Computed values

compound	space group	theory	energy of the lowest direct exciton by G0W0 and the Bethe-Salpeter equation [eV]	calculated binding energy of the exciton that the optical gap counts [eV]
AlLaN2	P21/c, no. 14	G0W0 with the Bethe-Salpeter equation (from r2SCAN)	3.92	0.21